Computed values

compound, symmetry, case, method, remark, result
dissociative electron attachment to gas-phase YCl2Br yielding Cl⁻ and YClBr, -, -, ωB97M-V//ωB97X-D3(BJ), not checked against measurements, reaction threshold energy from thermochemistry at 0 K 1.76 eV
HF-induced scission of the Ge–O linkage of Ge(OH)3-OH in the aqueous phase, -, "associative pathway, 3 additional explicit waters, etchant concentration 1 mol/L", LC-ωPBE-D3(BJ)/SMD//B3LYP-D4, this method missed its lab check, "G(reactant complex) − G(separated reactants) at 25 °C 23.7 kJ mol⁻¹; G(TS1) − ΣG(isolated reactants) at 25 °C (Ge–F bond formation and 2 H transfers) 42.4 kJ mol⁻¹; relative Gibbs energy of intermediate 1 (adduct, 25 °C, separated reactants = 0) 22.9 kJ mol⁻¹; relative Gibbs energy of the adduct INT2 (25 °C, separated reactants as zero) 13.2 kJ mol⁻¹; free energy of adduct intermediate IM3 with respect to the isolated reactants at 25 °C 5.7 kJ mol⁻¹; ΔG(separated reactants → Ge-O cleavage TS3) at 25 °C 25.8 kJ mol⁻¹"
CH3C(ads) on Ni(111), -, supercell area of 0.85 nm², rev-vdW-DF2, -, "eΦ at an adsorbate coverage of 9.4 per nm² 3.20 eV; mean Bader partial charge summed over each adsorbate, at 9.4 adsorbates per square nanometer -0.35 e; eΦ at an adsorbate coverage of 10.6 per nm² 3.10 eV; mean Bader partial charge summed over each adsorbate, at 10.6 adsorbates per square nanometer -0.35 e"
the reaction CHOH* → HCO* + H* on Si-terminated CoSi2(111), -, -, harmonic transition-state theory on rev-vdW-DF2, this method missed its lab check on barriers, "log10(kf/s⁻¹) at 200 °C 8.0; log10(kf/s⁻¹) at 300 °C 8.9; log10(kf/s⁻¹) at 400 °C 9.5; common logarithm of the rate constant of the back reaction in s⁻¹ per site, at 300 °C and unit coverages 4.0"
monoclinic HfO2, P21/c, "Ti_{i}, charge +3, spin 1/2, about C1 symmetry, nucleus: O with 1 Ti at 1.97 Å and 3 Hf at 2.14 to 2.23 Å, 1.97 Å from the atom with the most spin", PBEsol on HSE06 geometries, -, ¹⁷O isotropic hyperfine coupling constant 2.59 MHz; uniaxial hyperfine constant b of the oxygen-17 nucleus (A∥ = a + 2b) -3.91 MHz; ¹⁷O CQ -1.16 MHz; N↑ − N↓ in the atom's Voronoi cell 0.029 electrons
BH2(a) → BH(a) + H(a) on the Ru(10-11) facet, -, -, harmonic transition-state theory on r2SCAN+rVV10//rev-vdW-DF2, the same calculation in rev-vdW-DF2 missed its lab check on barriers, "log10(kf/s⁻¹) at 200 °C 12.2; log10(kf/s⁻¹) at 300 °C 12.4; log10(kf/s⁻¹) at 400 °C 12.5; common logarithm of the rate constant of the back reaction in s⁻¹ per site, at 300 °C and unit coverages 8.4"
gaseous PMe2(NH2), -, -, PBE0-D3(BJ), -, "d(P-C), centre to ligand 1.833 Å; d(P-N), centre to ligand 1.705 Å; q_IAO of the central P 0.72 e; QTAIM charge on the central P 1.78 e"
NH2O⁻-induced splitting of the Si–N bond of the water-solvated silicon nitride cluster Si(NHSiH3)3-NH2, -, "associative pathway, 3 additional explicit waters, etchant concentration 1 mol/L", ωB97M-V/SMD//B3LYP-D4, this method missed its lab check, "relative electronic energy of the pre-reactive complex (separated reactants set to zero) -42.2 kJ mol⁻¹; electronic energy change from the separated reactants to the first transition state (forming the Si-O bond) -5.2 kJ mol⁻¹; electronic energy ΔE of the first intermediate (an adduct) with the separated reactants as zero -41.7 kJ mol⁻¹; ΔE(TS2, H transfer) relative to separated reactants -26.7 kJ mol⁻¹; electronic energy of the addition intermediate Int2 relative to the separated-reactant asymptote -41.2 kJ mol⁻¹; E_elec of the Si–O bond-forming transition state TS3 relative to the sum of the isolated reactant energies -11.7 kJ mol⁻¹"
H transfer from adsorbed HN(CH3)2 to the Si/Ti-terminated C54-TiSi2(131) surface (unit cell with a < b < c) to give N(CH3)2* and H*, -, -, rev-vdW-DF2, -, "N-H bond length in the transition state (breaking bond) 1.51 Å; modulus of the imaginary harmonic frequency of the transition structure on a rigid slab 1037 cm⁻¹; Q_ads^TS (Bader, net) -0.44 e; zero-point energy correction to the forward activation energy -0.23 eV"
CuAl2, I4/mcm, "free-standing 3 nm thick (101) film, 48 atomic layers, both faces Al-terminated and cut 0.34 Å above the next Cu layer, 300 K, current along [1-1-1], by projection on atomic spheres", r²SCAN, -, "layer-resolved ballistic conductance fraction (layer 1 from the top, Al plane) 1.5 %; layer-resolved ballistic conductance fraction (layer 2 from the top, Cu plane) 3.3 %; layer-resolved ballistic conductance fraction (layer 3 from the top, Al plane) 1.3 %; layer-resolved ballistic conductance fraction (layer 4 from the top, Al plane) 1.2 %; layer-resolved ballistic conductance fraction (layer 5 from the top, Cu plane) 3.2 %; layer-resolved ballistic conductance fraction (layer 6 from the top, Al plane) 1.3 %"
Al2 Au1, Fm-3m, "C1 (fluorite) structure, fully relaxed tensile deformation in the [100] direction", r²SCAN, past the first instability in r2SCAN, transverse strain ε⊥ orthogonal to [010] and the load under an applied tensile strain of 32.5% -8.7 %; transverse strain ε⊥ orthogonal to [010] and the load under an applied tensile strain of 35% -9.1 %; transverse strain ε⊥ orthogonal to [010] and the load under an applied tensile strain of 37.5% -9.5 %; transverse strain ε⊥ orthogonal to [010] and the load under an applied tensile strain of 40% -10.0 %
"Hf0.5Zr0.5O2 (orthorhombic, (100) orientation) on SiO2 (amorphous)", -, Si atom (bonded to 3 O at 1.64 to 1.65 Å and 1 Si at 2.41 Å; 1.4 Å from the defect's centre; 0.8 Å into the amorphous SiO2 from the interface) at an O vacancy (charge 0; 2.1 Å into the amorphous SiO2 from the interface) in a stack, HSE06 ΔSCF, atoms' shifts narrowly missed their lab check; one small model of the interface; the alloy is an ordered stand-in; the frozen core made Si's shifts 12% too large in test molecules, Si 2p core-level shift with respect to the mean binding energy in the interior of a-SiO2 without the defect -1.11 eV
a-SiO2 with an OH site density of 4.1 sites/nm², -, "reaction O-H* + HfCp2Me2 → O-Hf(C5H5)2Me* + CH4 (HfCp2Me2 = bis(cyclopentadienyl)dimethylhafnium) at a full inhibitor layer of trimethoxy(propyl)silane (bound by Si(nPr)(OMe)3 + H* → SiC5H13O2* + CH4O; 2.8 per nm²), less one molecule per cell,, 1.45 nm² slab cell, gas phase at 10 Pa", transition-state theory on optB88-vdW//r2SCAN+rVV10, not checked against measurements; one patch of a glass that a learned potential made; the slab has a lower form; with estimated vibrations, "base-10 logarithm of the per-site net rate in s⁻¹ at 150 °C, assuming no competing reactions -1.8; base-10 logarithm of the per-site net rate in s⁻¹ at 250 °C, assuming no competing reactions -2.0; base-10 logarithm of the per-site net rate in s⁻¹ at 350 °C, assuming no competing reactions -2.2"
amorphous In-Ga-Zn oxide (In:Ga:Zn = 2:1:2), -, "O atom (bonded to 2 In and 1 Ga at 1.86 to 2.05 Å), defect-free, quenched sample 1", HSE06 on r2SCAN geometries, such values missed their lab check; a learned potential made the glass, NQCC C_Q for ¹⁷O 5.60 MHz
the reaction H2* + Cl* → HCl* + H* on Si-terminated NiSi2(111), -, -, RPBE//rev-vdW-DF2, -, activation barrier from reactants adsorbed at infinite separation 1.30 eV
the gas-phase reaction Al(iBu)Cl2 → AlHCl2 + Me2C=CH2, -, -, transition-state theory on ωB97M(2)//PBE0-D3(BJ), not checked against measurements, "common logarithm of the unimolecular rate coefficient in the high-pressure limit (s⁻¹), 200 °C -1.7; common logarithm of the unimolecular rate coefficient in the high-pressure limit (s⁻¹), 300 °C 0.8; common logarithm of the unimolecular rate coefficient in the high-pressure limit (s⁻¹), 400 °C 2.5"
wurtzite GaN, -, "W_{i}, charge +3, spin 1/2, about Cs symmetry, nucleus: Ga with 4 N at 1.88 to 2.10 Å and 1 Ga at 2.49 Å, 3.75 Å from the atom with the most spin, mean of 2 alike", DD-PBE0 on HSE06 geometries, the isotropic part lacks core polarization, Fermi contact term for ⁶⁹Ga 28.7 MHz; dipolar hyperfine coupling T(⁶⁹Ga) (A∥ = A_iso + 2T) 1.43 MHz
freestanding (111)-oriented nonpolar Pbcn Hf0.5Zr0.5O2 thin film with a thickness of 3 cation layers, -, "orientation given in the axes of a 4.9 × 5.7 × 5.2 Å cell, Hf planes alternating with Zr planes, both faces clean", r2SCAN+rVV10, not checked against measurements; it may have no barrier to the lower form; only metastable, "average Bader charge on the cations of cation plane 1, counting from the surface of higher vacuum energy 2.62 e; average Bader charge on the cations of cation plane 2, counting from the surface of higher vacuum energy 2.68 e; average Bader charge on the cations of cation plane 3, counting from the surface of higher vacuum energy 2.62 e"
Sc–O bond cleavage in Sc(OH)2(H2O)-OSc(OH)2(H2O) (a cluster model of Sc2O3) by HF together with H3O⁺ in aqueous solution, -, "etchant conc. 1 M, its parts pre-associated, 3 added explicit waters, alternate to the lowest path located, metal takes up the entering group first", ωB97M-V/C-PCM//B3LYP-D4, "this method missed its lab check; the metal has fewer neighbors than in many solids, so may react far more easily than its film; the metal may hold too few waters; ωB97M-V's barriers on metals are below measured ones; forms with a further bridge, which can be much lower, were left out", "overall free-energy barrier ΔG‡ (25 °C, largest climb from the reactants or any earlier minimum) 69.9 kJ mol⁻¹"
a-In–Ga–Zn–O with cation ratio In:Ga:Zn = 1:3:6, -, "O atom (neighbours Zn at 1.94 Å (which has 4 O), Zn at 1.95 Å (5 O), Zn at 1.97 Å (4 O), In at 2.08 Å (6 O)), no defects, quench #2, broadening = 1 eV, energy calibrated to expt. ZnO peak", r2SCAN with a full core hole, not checked against measurements; a learned potential made the glass, O K-edge XAS peak cross-section (1st of 2 peaks) 1.03 Mb; σ_abs at O K-edge peak 2 of 2 1.03 Mb
clean NiSi(010) slab (Miller indices referred to the Pnma cell with b shortest), -, "Mo atom (bonded to 5 Cl, and to 2 Si of the surface) of intact adsorbed MoCl5, 0.89 nm⁻² coverage", RPBE ΔSCF on r2SCAN+rVV10 geometries, "not checked against measurements; the thin slab distorts; the surface is metastable, as it has a lower form; partly dissociated, with a bond stretched by over 18%; at best metastable, as a reacted form is lower; about the mean of a spin-split line; less sure for a transition metal in a compound", Mo 3d5/2 core-level shift vs. Mo bonded to 6 C in gaseous molybdenum hexacarbonyl (adsorbate-free surface work function added) -1.79 eV
gas-phase abstraction Ru(C2H5)Cp(CO)2 + CH3 → Ru(C2H4)Cp(CO)2 + CH4, -, -, PW6B95-D3(BJ)//ωB97X-D3(BJ), the same calculation in ωB97M-V missed its lab check on transition metals' reaction enthalpies, ΔHr(T = 298 K) -67.4 kJ mol⁻¹
the gas-phase dissociation HfF(OH)3 → Hf(OH)3 + F, -, -, ωB97M-V//ωB97X-D3(BJ), not checked against measurements, energy required to break the bond at T = 0 K 6.95 eV
the gas-phase dissociation InMe3(py)⁺ → InMe3 + pyridine⁺, -, py: pyridine, ωB97M-V//ωB97X-D3(BJ), not checked against measurements, ΔE of dissociation at 0 K 2.68 eV